Computed values

## TiO2 (rutile phase, 8-f.u. supercell, 1 Ti replaced with Si), (110) film at 0% biaxial strain, space group C2/m, the ideal rutile cell's axes a ≤ b, single domain at 0 K and fixed strain
PBEsol results
remark: the same calculation in r2SCAN+rVV10 missed its lab check; for one orientation of the dopants; undoped rutile TiO2 comes out much too soft
⟨ε_s⟩: 109
static dielectric constant ε_s normal to the film plane: 77.0
ε_s along a: 88.8
static dielectric tensor component ε_bb: 88.8
ε_c(0): 149

## Hf0.5Zr0.5O2 in the tetragonal P42/nmc phase with 12.5% titanium substitution on the cation sublattice, stress-free, one quasi-random Hf14Zr14Ti4O64 cell
PBEsol results
remark: the same calculation in r2SCAN+rVV10 missed its lab check; the tetragonal cell is distorted, and is tetragonal only on average
mean static k value at fixed strain: 53.5
lowest principal low-frequency permittivity at constant strain, electronic plus ionic: 20.7
intermediate principal clamped static permittivity ε^S: 51.3
greatest principal value of the static relative permittivity tensor at zero strain change: 88.4

## cobalt-doped tetragonal Hf0.5Zr0.5O2 (space group P42/nmc) with Co on 9.38% of its cation sites and compensating vacancies on 4.69% of its O sites, stress-free, one quasi-random Zr15Hf14Co3O61 cell
r²SCAN+rVV10 results
remark: this method missed its lab check; the tetragonal cell is distorted, and is tetragonal only on average
mean static k value at fixed strain: 31.1
lowest principal low-frequency permittivity at constant strain, electronic plus ionic: 22.4
intermediate principal clamped static permittivity ε^S: 31.3
greatest principal value of the static relative permittivity tensor at zero strain change: 39.6

## Pca2₁ ZrO2 with 3.12% Ca on cation sites, compensated by vacancies on 1.56% of O sites, (111) film at 0% biaxial strain, one quasi-random Zr31CaO63 cell
LDA results
remark: not checked against measurements
mean static k value at fixed strain: 24.7
out-of-plane static dielectric constant at fixed strain: 25.2
tr(ε_∞)/3: 5.42
long-axis (a) static dielectric constant, strain-clamped: 21.1
static dielectric constant along b at fixed strain: 26.2
static dielectric constant along the polar c axis at fixed strain: 26.9

## Pca2₁ HfO2 with 12.5% Sm on cation sites, compensated by vacancies on 3.12% of O sites, stress-free, one quasi-random Hf28Sm4O62 cell
HSE06 results
mean static k value at fixed strain: 22.0
long-axis (a) static dielectric constant, strain-clamped: 19.2
static dielectric constant along b at fixed strain: 22.5
static dielectric constant along the polar c axis at fixed strain: 24.4

## Ce-doped polar orthorhombic Hf0.5Zr0.5O2 (Pca2₁) with Ce on 6.25% of cation sites, (111) film at 0% biaxial strain, one quasi-random Hf15Zr15Ce2O64 cell
r²SCAN+rVV10 results
remark: not checked against measurements
mean static k value at fixed strain: 24.2
out-of-plane static dielectric constant at fixed strain: 24.3
tr(ε_∞)/3: 5.03
long-axis (a) static dielectric constant, strain-clamped: 21.0
static dielectric constant along b at fixed strain: 25.9
static dielectric constant along the polar c axis at fixed strain: 25.5

## monoclinic (P21/c) HfO2 with La on 12.5% of the cation sites, Ce on 6.25% of the cation sites and compensating vacancies on 3.12% of the O sites, stress-free, one quasi-random Hf26La4Ce2O62 cell
LDA results
mean static k value at fixed strain: 19.9
lowest principal low-frequency permittivity at constant strain, electronic plus ionic: 17.2
intermediate principal clamped static permittivity ε^S: 20.9
greatest principal value of the static relative permittivity tensor at zero strain change: 21.7

## t-Hf0.5Zr0.5O2 (space group P42/nmc) with uncompensated vacancies on 1.56% of the O sublattice, clamped to the polar phase's (111) plane at 0% biaxial strain, in its own lowest orientation, one quasi-random Hf16Zr16O63 cell
r²SCAN+rVV10 results
remark: this method missed its lab check
mean static k value at fixed strain: 60.5
zero-frequency out-of-plane permittivity, strain-clamped, with the fourfold axis roughly 55° from the film normal: 66.1
lowest principal low-frequency permittivity at constant strain, electronic plus ionic: 17.7
intermediate principal clamped static permittivity ε^S: 71.1
greatest principal value of the static relative permittivity tensor at zero strain change: 92.7

## Sr-doped monoclinic ZrO2 (P21/c) with Sr on 3.12% of cation sites and charge-compensating vacancies on 1.56% of O sites, clamped to the polar phase's (001) plane at +1% biaxial strain, in its own lowest orientation, one quasi-random Zr31SrO63 cell
r²SCAN+rVV10 results
remark: not checked against measurements
mean static k value at fixed strain: 20.6
out-of-plane static permittivity at fixed strain, long axis along the film normal and twofold axis in plane: 17.1
tr(ε_∞)/3: 4.86
lowest principal low-frequency permittivity at constant strain, electronic plus ionic: 16.8
intermediate principal clamped static permittivity ε^S: 22.3
greatest principal value of the static relative permittivity tensor at zero strain change: 22.7

## perovskite BaTiO3 with 7 Zr for Ti in 8 formula units, one quasi-random cell, stress-free, space group P1, pseudocubic axes a ≤ b ≤ c, single domain at 0 K and fixed strain
r²SCAN+rVV10 with PBEsol's Born charges and ε∞ results
remark: this method missed its lab check; functionals disagree on whether it's polar; the cell is polar, so this may be a frozen ferroelectric's response; its symmetry isn't settled
⟨ε_s⟩: 134
ε_s along a: 131
static dielectric tensor component ε_bb: 134
ε_c(0): 136

## TiO2 (anatase, 8 f.u.) with 2 of the Ti sites occupied by Al and 1 of the O sites vacant, one quasi-random cell, stress-free, space group P-1, the ideal anatase cell's axes a ≤ b, single domain at 0 K and fixed strain
LDA results
remark: the same calculation in r2SCAN+rVV10 missed its lab check; the anatase cell is partly reconstructed; its symmetry isn't settled
⟨ε_s⟩: 18.4
ε_s along a: 16.3
static dielectric tensor component ε_bb: 20.6
ε_c(0): 18.4

## O-deficient Si-doped monoclinic HfO2 (P21/c), 6.25% of cations replaced by Si and 1.56% of O sites vacant without charge compensation, stress-free, one quasi-random Hf30Si2O63 cell
PBEsol results
remark: not checked against measurements
mean static k value at fixed strain: 18.6
tr(ε_∞)/3: 4.97
lowest principal low-frequency permittivity at constant strain, electronic plus ionic: 15.9
intermediate principal clamped static permittivity ε^S: 18.9
greatest principal value of the static relative permittivity tensor at zero strain change: 20.9